First-principles data

the reaction Hf(NH3)CpCl2* → Hf(NH2)CpCl2* + H* on Hf/N-terminated HfN(100); rev-vdW-DF2 (remark: this method missed its lab check; the barrier may be too low, as DFT didn't follow the whole path); activation barrier from the adsorbed reactant 0.67 eV
SiCl3 adsorbed on the Si-terminated Mo3Si(110) surface precovered with 5.9 Si atoms/nm², simulation cell of 1.35 nm² in the surface plane; optB88-vdW//rev-vdW-DF2 (remark: the same calculation in rev-vdW-DF2 missed its lab check on clean surfaces); formation energy (against HCl(g), SiH4(g) and H2(g)) -3.10 eV; change in adsorption energy from the clean surface (positive if weaker) 0.73 eV